CH₆BF₄N₃ [R3m], at a pressure of 1 GPa by HISS (remark: doubtful) -> reciprocal of the direction-averaged inverse hole effective mass 3.445 m0
BaSi₄O₉ [C2] by HISS -> wavenumber of the lowest-lying optical phonon at the Brillouin zone centre (negative if imaginary) 39.86 cm^-1
ScMg₂SbN₄ [Pmn2₁] by GW (G0W0 from PBEsol) -> theoretical band gap 3.49 eV
Rb2NaLaF6 [I4/m] by DD-PBE0 -> theoretical band gap 11.56 eV
C4H10NO5Re [Pca21], at 2 GPa by HSEsol+SOC (remark: doubtful) -> reciprocal of the direction-averaged inverse hole effective mass 5.252 m0
RbIF₆ [R-3m] by AM05 -> theoretical band gap 3.89 eV
HfNi5As [P4/mmm] by PBEsol+DMFT -> theoretical band gap 0.00 eV
Ag₄HfSc₃ [P4/mmm] by MACE-MPA-0 (machine-learned potential) -> VRH shear modulus G 32.32 GPa, VRH-averaged elastic modulus E 85.45 GPa, single-crystal elastic constant C11 100.8 GPa, single-crystal elastic constant C12 67.75 GPa, single-crystal elastic constant C13 69.05 GPa, single-crystal elastic constant C33 106.7 GPa
Zn₃CoLa [Pm-3m], at a pressure of 10 GPa by optB88-vdW+SOC -> magnetic moment per atom 0.00 μB per atom
VGeO₄ [I-4] by HSE06 hybrid DFT -> maximum site-projected spin moment 0.798 μB
K2ZrTiO6 [Cm], +1.6% uniaxial strain along [100], other dimensions held by r²SCAN+rVV10 -> conduction-band effective mass 1.67 m0
Na₂GeN₂ [C2/m] by PET-OMat-S+D3(BJ) (machine-learned potential) (remark: without LO-TO splitting) -> highest Γ-point phonon frequency 948 cm^-1